formula & symmetry & system & method & remark & result \\
\hline
monoclinic hafnium oxide & - & W$_{\mathrm{Hf}}$, total spin moment of 2 μB in the -2 charge state and 1 μB in the -3 charge state, with a metastable structure in the -2 charge state & r2SCAN & one charge is never the lowest (negative U); the same atoms are lower as another defect & mass-weighted displacement ΔQ between the charge states (-2/-3) 8.82 amu^½ Å; largest displacement of an atom between the charge states (-2/-3) 1.19 Å \\
beta-silicon nitride & - & Zn$_{\mathrm{Si}}$, net magnetization 2 μB (q = 0), 1 μB (q = -1) & HSE06 & - & mass-weighted displacement ΔQ between the charge states (0/-1) 1.08 amu^½ Å; largest displacement of an atom between the charge states (0/-1) 0.08 Å \\
diamond cubic Si & Fd-3m & Te on Si's site, net spin 1 μB at charge +1 and 0 μB at charge 0 & r2SCAN & - & mass-weighted displacement ΔQ between the charge states (+1/0) 0.28 amu^½ Å; largest displacement of an atom between the charge states (+1/0) 0.02 Å \\
4H-SiC & P63mc & interstitial Fe, net spin 2 μB at charge 0 and 1 μB at charge -1 & r2SCAN & - & mass-weighted displacement ΔQ between the charge states (0/-1) 1.37 amu^½ Å; largest displacement of an atom between the charge states (0/-1) 0.14 Å \\
alpha-quartz silica & - & Cr$_{\mathrm{Si}}$, total spin moment of 3 μB in the -1 charge state and 4 μB in the -2 charge state, with a metastable structure in the -2 charge state & HISS & - & mass-weighted displacement ΔQ between the charge states (-1/-2) 3.28 amu^½ Å; largest displacement of an atom between the charge states (-1/-2) 0.35 Å \\